DFT results

* InTaO4 (indium tantalate) (space group #12): r2SCAN ⟨dNN⟩ (Ta site, 4-fold coordination) 1.903 Å